We ran r2SCAN+rVV10 on the removal of one surface atom as SiCl2(g) on HCl-covered Si(100), 1.7 molecules/nm² adsorbed on the clean p(2×2) buckled-dimer reconstruction (cell area 1.18 nm²) (remark: not checked against measurements; an upper bound) and found that its removal energy at the easiest site found, with any ligands taken from the surface is 5.49 eV.